Simulation summary

When HfTiTa2Si4 (Pmmm) is calculated with DFT-PBEsol, the V/N is 15.5 Å³/atom.

We ran PET-OMat-S (machine-learned potential) on Sr2PtI (P21/m) and found that its E_f is -1.16 eV atom⁻¹.

When CoTi6W5 (Immm) is calculated with DFT (r2SCAN), the density is 11.31 g cm⁻³, the ⟨d_NN⟩ is 2.650 Å, the cell parameter a is 4.483 Å, the unit-cell parameter b is 6.434 Å, the c-axis lattice parameter is 12.88 Å and the average Co-site bond length (8 nearest neighbors) is 2.652 Å.

We ran DFT (r2SCAN) on CuHf4Mn (P4/mmm) and found that its DOS within ~0.2 eV of E_F is 1.016 states/eV per atom, its spin polarization around the Fermi energy is -45.49 % and its highest spin moment of any atom is 2.439 μ_B.

When HgWO4 (I41/a) is calculated with DFT-PBEsol, the m_e* is 0.52 m_0.

When CIn2N2O2 (P-3m1) is calculated with DFT-PBEsol, the m_e* is 0.40 m_0.

When wurtzite LiBr (P63mc) (at 4.5 GPa) is calculated with optB88-vdW, the m_e* is 0.38 m_0.

We ran rVV10 on C20H16Br2 (P-1) (biaxial ε_∥ = -1.6%, (001) plane) and found that its m_e* is 1.43 m_0.